Computed values

According to r²SCAN, EuCd2As2 (space group P-3m1, no. 164) has an atomic volume of 25.1 Å³/atom.
According to PBE, Os7IrB2 (space group P3m1, no. 156) has an atomic volume of 12.8 Å³/atom.